Computed values

## reaction Ni(tmeda)* → Ni* + tmeda* on Ni(111), tmeda: tetramethylethylenediamine
harmonic transition-state theory on RPBE//rev-vdW-DF2 results
remark: DFT didn't follow the whole path
decadic logarithm of the forward rate coefficient in s⁻¹ at 200 °C: -5.0
decadic logarithm of the forward rate coefficient in s⁻¹ at 300 °C: -1.9
decadic logarithm of the forward rate coefficient in s⁻¹ at 400 °C: 0.3
300 °C reverse rate constant per site at unit coverages, log10(k/s⁻¹): 12.1

## vacant O site near the boundary between non-crystalline HfO2 and non-crystalline InGaZnO4, 1.1 Å into the amorphous HfO2 from interface 1, total charge +1, reaction: H in the O vacancy → the vacancy + H on a nearby anion
r2SCAN results
remark: one path at one site in one model; may include a change elsewhere in the stack; only H's modes are counted; not checked against measurements
ZPE correction to the forward barrier (H): -0.049 eV
ZPE correction to the forward barrier (D): -0.034 eV
change in reverse barrier height due to zero-point energy, H case: -0.162 eV
zero-point correction to the reverse barrier with deuterium: -0.115 eV
ZPE correction to the reaction energy (H): 0.113 eV
change in reaction energy due to zero-point energy, deuterated: 0.080 eV

## amorphous indium gallium zinc oxide with an atomic ratio of In:Ga:Zn = 2:3:1, Ga atom (bonded to 4 O; 3.56 Å from the defect) at an O vacancy (charge +2; the missing O was bonded to 1 In and 2 Ga; nearest metals In at 2.1 Å, Ga at 2.3 Å, Ga at 2.5 Å, Ga at 2.6 Å and Ga at 3.5 Å)
LAK on r2SCAN geometries results
remark: such values missed their lab check; a learned potential made the glass
NQCC C_Q for Ga-71: 21.3 MHz

## amorphous indium gallium zinc oxide with an atomic ratio of In:Ga:Zn = 10:1:1, O atom (bonded to 3 In at 2.03 to 2.18 Å), no defects, quench #3
HSE06 on r2SCAN geometries results
remark: such values missed their lab check; a learned potential made the glass
oxygen-17 quadrupolar coupling C_Q: 4.38 MHz

## slab of Si(100)-(2×1) with each dimer atom capped by one H and HCl subsequently added at an areal density of 0.8 nm⁻², recoil ejection of H from the surface, T = 0 K, cell area A = 1.18 nm², E_recoil = 3.693 eV, outward and ⊥ surface, H bound to 1 surface Si, height −0.49 Å relative to the topmost atom, single trajectory
r2SCAN molecular dynamics results
max. H restoring force: 2.92 eV/Å
vertical distance risen by H at the point of strongest force: 0.53 Å
ejection angle from the surface normal as the H clears the surface: 25 °
lateral KE of the ejected H as it comes clear: 0.04 eV
lattice kinetic energy as the departing H atom clears the slab: 0.03 eV
largest substrate-atom displacement u_max at the instant the emitted H gets clear: 0.07 Å

## 4H-SiC (P63mc), nickel substituting for silicon (Ni_Si), 4H structure, defect on Si_h with net charge -1 and 3 unpaired electrons, carrier scattering not included, mean over crystal directions
r2SCAN + T-matrix and Boltzmann transport results
remark: this method missed its lab check on dopants that give free carriers; the defect's scattering is probably a little low; leaves out scattering by the defect's spin or reorientation
phononic thermal conductivity at room temperature with 1 × 10¹⁷ defects per cubic centimeter: 428 W/m-K
k_L (300 K, defect conc. 1e18 cm⁻³): 418 W/m-K
300 K lattice thermal conductivity at a defect density of 1E19 cm-3: 358 W/m-K
κ_latt(300 K) at a defect concentration of 1×10²⁰ cm⁻³: 220 W/m-K
phononic thermal conductivity at room temperature with 1 × 10²¹ defects per cubic centimetre: 103 W/m-K

## gas-phase reaction AlMeCl2(PMe3) → AlMeCl2 + PMe3
ωB97M-V//PBE0-D3(BJ) results
remark: this method missed its lab check
DH_298 (bond dissociation enthalpy): 121.7 kJ mol⁻¹
reaction Gibbs energy, Δ_rG, at T = 298 K and p = 1 bar: 75 kJ mol⁻¹
reaction Gibbs energy, Δ_rG, at T = 500 K and p = 1 bar: 41 kJ mol⁻¹
reaction Gibbs energy, Δ_rG, at T = 700 K and p = 1 bar: 7 kJ mol⁻¹

## AlN (P63mc), ordered alloy with Ga on 1 of 2 Al sites, wurtzite structure, neutral AlGaN2 cell of symmetry P3m1, Ga fills whole (0001) planes, in shear on (10-10) along [-12-10], other stresses relaxed
r2SCAN results
elastic strain energy per atom at a shear strain of 1.4%: 0.8 meV/atom
elastic strain energy per atom at a shear strain of 3.5%: 5.2 meV/atom
elastic strain energy per atom at a shear strain of 7%: 20.5 meV/atom
elastic strain energy per atom at a shear strain of 10.5%: 45.2 meV/atom
elastic strain energy per atom at a shear strain of 14%: 78.4 meV/atom
elastic strain energy per atom at a shear strain of 17.5%: 118.6 meV/atom

## otherwise H-terminated Ge(110), band of the Si-H stretch of SiH bonded to two Cl and Ge (one mode per cell) at the reacting site after the step SiH2Cl2(g) → SiHCl2* + H* (at two bonded surface atoms (bare Ge and bare Ge)), A_cell = 1.4 nm²
PBEsol results
remark: not checked against measurements; the product may have lower forms
infrared intensity I_⊥ (per cell, field perpendicular to the surface plane): 0.0 km/mol

## alpha-Al2O3, vacancy on the oxygen sublattice (V_O), charge +1, spin 1/2, about C2 symmetry, nucleus: Al with 5 O at 1.79 to 1.96 Å, 2.94 Å from the atom with the most spin, mean of 2 alike
r2SCAN on HSE06 geometries results
quadrupole coupling constant C_Q(²⁷Al): 4.83 MHz
N↑ − N↓ in the atom's Voronoi cell: 0.107 electrons

## vapor-phase elimination of atomic Cl from AlCl(NH2)2 to give Al(NH2)2
PBE0-D3(BJ)//ωB97X-D3(BJ) results
remark: not checked against measurements
0 K bond dissociation energy: 5.11 eV

## amorphous WO3 with an OH density of 4.1 nm⁻², as a model of native W oxide, MoO2Cl2 adsorbed on a full inhibitor layer of butanethiol (bound by BuSH + OH* → C4H9S* + H2O; 4.1 per nm²), less one molecule per cell,, slab cell with a surface area of 1.46 nm²
transition-state theory on ωB97M-V//r2SCAN+rVV10 results
remark: not checked against measurements; one patch of a glass that a learned potential made; with estimated vibrations
Arrhenius activation energy of molecular desorption at 400 °C: 0.84 eV
decadic logarithm of the molecular desorption rate constant in s⁻¹ at 250 °C: 9.9
decadic logarithm of the molecular desorption rate constant in s⁻¹ at 400 °C: 11.7
decadic logarithm of the molecular desorption rate constant in s⁻¹ at 550 °C: 12.8

## acetic acid adsorbed on α-cristobalite SiO2(101) with 4.9 F per nm², associative (non-dissociative) adsorption at 0.61 nm⁻²
CCSD(T)-corrected RPA+rSE//r2SCAN+rVV10 results
remark: not checked against measurements
adsorption energy E_ads (negative = exothermic): -0.47 eV

## vacancy of Se in free-standing monolayer WSe2 (2H) under 2% biaxial compression
r2SCAN+rVV10 results
remark: not checked against measurements
E^f[X^0] with μ_Se fixed at bulk elemental Se: 2.45 eV
neutral-state formation energy at the W-rich chemical potential limit: 1.66 eV
neutral-state formation energy at the Se-rich chemical potential limit: 2.45 eV

## single W atom on suspended graphene with a hexavacancy (one C6 ring missing) whose 6 rim atoms are each saturated with one H
r2SCAN+rVV10 results
remark: not checked against measurements; a trap on the path costs more to leave
trans-sheet penetration energy barrier measured from the as-landed position: 0.65 eV

## beta-Ga2O3 (C2/m), vacancy–magnesium complex (V_O–Mg_Ga), defect charge -1, 3-fold O site (O–Ga 1.84–1.94 Å) and 6-fold Ga site (Ga–O 1.94–2.07 Å)
r2SCAN results
remark: the vacancy's electrons may be shared out unevenly
mean Bader charge on 2 O atoms at 2.2 Å from the defect centre: -1.36 e
mean Bader charge on 2 O atoms at 2.3 Å from the defect centre: -1.36 e
mean Bader charge on 2 Ga atoms at 2.4 Å from the defect centre: 1.29 e
net atomic charge from Bader analysis for one O atom 2.9 Å from the center of the defect: -1.31 e
net atomic charge from Bader analysis for one O atom 3.0 Å from the center of the defect: -1.36 e
mean Bader charge on 3 O atoms at 3.1 Å from the defect centre: -1.30 e